With r2SCAN+rVV10, we obtain for the reaction Si-C + HBr → Si-Br + H-C of one molecule with one Si-C bond in OSG (SiCOH) with a Si-CH₂-Si to Si-O-Si ratio of 1:3 (Si₃₂C₁₆O₄₈H₃₂ cell) (TS for breaking one 1.87 Å Si-C bond singled out for low TS energy, attacked Si center bearing 2 O and 2 C, outgoing C attached to 2 H and 2 Si with its other bonds 108°, 108° and 120° from the one that breaks) (remark: the glass is a bond-switching model) a Bader charge of the attacked Si of 2.97 e, a Bader charge of the leaving C of -0.78 e, a Bader charge of the molecule's Br of -0.73 e and a Bader charge of the transferred H of -0.05 e.
With r2SCAN+rVV10, we obtain for the reaction Si-O + H2S → Si-SH + H-O of one molecule with one Si-O bond in amorphous SiO₂ with one OH group per six Si atoms (Si₃₆O₇₅H₆ model) (reaction product at one 1.63 Å bond chosen for a low-energy saddle point, where the attacked Si had 4 O neighbours and the leaving O had 2 Si, its other bond lying at 136° to this one) (remark: the glass is a bond-switching model) a Bader charge of the attacked Si of 3.13 e, a Bader charge of the leaving O of -1.46 e, a Bader charge of the molecule's S of -0.63 e and a Bader charge of the transferred H of 0.66 e.
With r2SCAN+rVV10, we obtain for the reaction Si-Si + HBr → Si-Br + H-Si of one molecule with one Si-Si bond in a-Si:H (10% H, H₁₂Si₁₀₈ cell) (at one 2.29 Å bond picked as typical, with the attacked Si bonded to 1 H and 3 Si, and the leaving Si to 4 Si at angles of 103°, 113° and 123° to the bond, at the transition state) (remark: a learned potential made the glass; the attacked bond doesn't fully break) a Bader charge of the attacked Si of 0.33 e, a Bader charge of the leaving Si of -0.21 e, a Bader charge of the molecule's Br of -0.39 e and a Bader charge of the transferred H of -0.03 e.
With r2SCAN+rVV10, we obtain for the reaction Si-O + H2 → Si-H + H-O of one molecule with one Si-O bond in normal-density amorphous SiO₂ generated by bond switching (single representative site in the absence of the molecule, bond length 1.62 Å, bond angle 127° at O, nearest neighbors 4 O for the attacked Si and 2 Si for the leaving O) (remark: the glass is a bond-switching model) a Bader charge of the attacked Si of 3.26 e and a Bader charge of the leaving O of -1.64 e.
Calculations on the reaction Si-O + H2 → Si-H + H-O of one molecule with one Si-O bond in MgSiO₃ in non-crystalline form (at one 1.62 Å bond picked for a low product, with the attacked Si bonded to 4 O, and the leaving O to 1 Si and 2 Mg at angles of 91° and 170° to the bond, with the molecule beside it, before it reacts) with r2SCAN+rVV10 (remark: a learned potential made the glass; other bonds change too) yield a Bader charge of the attacked Si of 3.22 e, a Bader charge of the leaving O of -1.63 e, a Bader charge of the molecule's attacking H of 0.02 e and a Bader charge of the transferred H of -0.03 e.
Calculations on the reaction Si-O + H2 → Si-H + H-O of one molecule with one Si-O bond in La₂Si₂O₇ in non-crystalline form (at one 1.64 Å bond picked for a low product, with the attacked Si bonded to 4 O, and the leaving O to 1 Si and 2 La at angles of 96° and 108° to the bond, with the molecule beside it, before it reacts) with r2SCAN+rVV10 (remark: a learned potential made the glass; other bonds change too) yield a Bader charge of the attacked Si of 3.20 e, a Bader charge of the leaving O of -1.52 e, a Bader charge of the molecule's attacking H of -0.07 e and a Bader charge of the transferred H of 0.04 e.
Calculations on the reaction Si-C + H2S → Si-SH + H-C of one molecule with one Si-C bond in a-SiOCN (11 at.% H, Si₄₀O₄₀N₁₈C₁₀H₁₄ supercell) (at one 2.03 Å bond picked for a low transition state, with the attacked Si bonded to 1 O, 1 N and 2 C, and the leaving C to 4 Si at angles of 99°, 115° and 116° to the bond, with the molecule beside it, before it reacts) with r2SCAN+rVV10 (remark: the glass is a bond-switching model) yield a Bader charge of the attacked Si of 2.93 e, a Bader charge of the leaving C of -2.69 e, a Bader charge of the molecule's S of -0.03 e and a Bader charge of the transferred H of 0.03 e.
Calculations on the reaction Si-O + HBr → Si-Br + H-O of one molecule with one Si-O bond in amorphous SiO_x (x = 1.75) in a supercell of composition Si₄₀O₇₀ (single representative site in the absence of the molecule, bond length 1.63 Å, bond angle 137° at O, nearest neighbors 4 O for the attacked Si and 2 Si for the leaving O) with r2SCAN+rVV10 (remark: the glass is a bond-switching model) yield a Bader charge of the attacked Si of 3.26 e and a Bader charge of the leaving O of -1.63 e.
Calculations on the reaction Si-CH3 + CH3OH → Si-OCH3 + CH4 of one molecule with one Si-CH3 bond in amorphous hydrogenated silicon carbide (a-SiC:H) containing 42 at.% hydrogen (Si₄₀C₄₄H₆₀ model) (typical Si–C bond of 1.89 Å, with 4 C around the attacked Si and 3 H plus 1 Si on the leaving C, at angles of 111°, 111° and 112° to the bond, after reaction) with r2SCAN+rVV10 (remark: the glass is a bond-switching model) yield a Bader charge of the attacked Si of 2.85 e and a Bader charge of the molecule's O of -1.40 e.
With r2SCAN+rVV10, we obtain for the reaction Si-O + NH3 → Si-NH2 + H-O of one molecule with one Si-O bond in HfSiO₄ in non-crystalline form (at one 1.59 Å bond picked for a low product, with the attacked Si bonded to 4 O, and the leaving O to 1 Si and 1 Hf at an angle of 103° to the bond, before the molecule comes) (remark: a learned potential made the glass) a Bader charge of the attacked Si of 3.23 e and a Bader charge of the leaving O of -1.45 e.
With r2SCAN+rVV10, we obtain for the reaction Si-O + H2S → Si-SH + H-O of one molecule with one Si-O bond in Si₃₀C₁₀O₅₅H₃₀ model of organosilicate glass (SiCOH) with a methyl-to-silicon ratio of 1:3 (IS, molecule beside a single 1.62 Å bond chosen for low E_TS, 4 O around the attacked Si and 2 Si around the leaving O, whose other bond lies at 122° to this one) (remark: the glass is a bond-switching model) a Bader charge of the attacked Si of 3.26 e, a Bader charge of the leaving O of -1.63 e, a Bader charge of the molecule's S of 0.05 e and a Bader charge of the transferred H of -0.02 e.
Calculations on the reaction Si-C + HCl → Si-Cl + H-C of one molecule with one Si-C bond in amorphous SiOC (9 at.% C, no H, modeled as Si₄₂C₁₀O₆₄) (at one 1.97 Å bond picked for a low transition state, with the attacked Si bonded to 2 O and 2 C, and the leaving C to 4 Si at angles of 84°, 104° and 129° to the bond, in the product) with r2SCAN+rVV10 (remark: the glass is a bond-switching model) yield a Bader charge of the attacked Si of 3.01 e, a Bader charge of the leaving C of -2.18 e, a Bader charge of the molecule's Cl of -0.71 e and a Bader charge of the transferred H of 0.09 e.